First-principles data

optB88-vdW//rev-vdW-DF2 run on the reaction H2O* → OH* + H* on Ir(111) precovered with 7.8 CO per nm², 1.03 nm² cell (remark: the same calculation in rev-vdW-DF2 missed its lab check on clean surfaces' barriers; the layer rearranges into a higher form than its reference, and a lower one may exist; it binds differently on the clean surface) finished: change in transition-state energy from the clean surface, with both energies relative to the gas = 0.32 eV
RPBE//rev-vdW-DF2 run on the reaction Rh(acac)(cod)* → Rh(acac)* + cod* on Rh(111) precovered with 11.4 Al per nm², 1.57 nm² cell, acac: acetylacetonate, cod: 1,5-cyclooctadiene (remark: the layer has a lower arrangement that the search missed; the barrier may be far too high, as the path may not begin at the reactant's lowest pose; the saddle has no imaginary mode on a rigid slab; the surface itself rearranges; the search may have missed a lower arrangement of the layer; the clean surface's value is doubtful; it binds differently on the clean surface) finished: change in transition-state energy from the clean surface, with both energies relative to the gas = -3.60 eV
RPBE//rev-vdW-DF2 run on HCOOH* → HCOO* + H* on Mo(110) precovered with 1.7 (CH₃)₃CN/nm², 1.75 nm² cell (remark: the clean surface's cell may differ in width; further bonds break past the saddle) finished: change in transition-state energy from the clean surface, with both energies relative to the gas = -0.09 eV
RPBE//rev-vdW-DF2 run on the reaction CH3CH(CH3)OH* → CH3CH(CH3)O* + H* on Ru(0001) precovered with 1.3 cod per nm², 1.59 nm² cell, cod: 1,5-cyclooctadiene (remark: the clean surface's cell may differ in width) finished: change in transition-state energy from the clean surface, with both energies relative to the gas = 0.02 eV